Computed values

Q: What does LAK on r2SCAN geometries give for an O atom (bonded to 3 In and 1 Ga; 2.83 Å from the defect) (the higher in coupling of 2 such) at an O vacancy holding one H (charge +1; as H on metal; the missing O was bonded to 4 In; nearest metals In at 2.0 Å, In at 2.3 Å, In at 2.6 Å, In at 2.7 Å and Ga at 3.4 Å) in amorphous indium gallium zinc oxide with an atomic ratio of In:Ga:Zn = 10:1:1 (remark: such values missed their lab check; a learned potential made the glass)?
A: The quadrupole coupling C_Q of ¹⁷O is 2.80 MHz.